ZrTiGe2 (Amm2), (010) face, 3.9 Å thick layer by LDA -> surface energy 1.95 J/m²